DFT results

According to DFT-r2SCAN, interstitial oxygen in the asymmetric Σ17 (1 -5 5)/(-7 -1 1) boundary with 61.9° misorientation in fluorite-structured CoSi2 (rank 70 among 77 sites, lowest MLIP energy first, solute density 0.99 nm⁻²) (remark: may depend on the cell's size) has a nearest-neighbour O–Si spacing (minimum) of 1.66 Å and a volume of the O solute's Voronoi cell of 11.2 Å3. At the DFT-r2SCAN level, the O interstitial at a (011) twin boundary in C54-phase TiSi2 (solute loading 0.88 atoms nm⁻², a the shortest axis, c the longest) shows a nearest-neighbour O–Si spacing (minimum) of 1.69 Å, a nearest-neighbour O–Ti spacing (minimum) of 2.11 Å, an oxygen solute charge by Bader partitioning of -1.74 e and a Δδn (normal expansion, relative to clean GB) of 0.05 Å.